First-principles data

Crystal & Space group & Case & Functional & Electronic density of states near the Fermi level (within about 0.2 eV) [states/eV per atom] \\
\hline
Ag2CuSnTe4 & I-42m & (100) surface, 6.1 Å film & DFT (LDA) & 0.564 \\
Ta5W4Pd & P4/mmm & (101) surface, 12.7 Å film & DFT-HSE06 & 0.591 \\